First-principles data

Calculations on monoclinic AlCuSrSe3 [P2_1/m] with r²SCAN yield a highest longitudinal-optic (LO) polar mode frequency of 348 1/cm.
Calculations on tetragonal CuNaO [I4/mmm] with r²SCAN (remark: without LO-TO splitting) yield a highest phonon wavenumber at q = 0 (without LO–TO splitting) of 606 1/cm.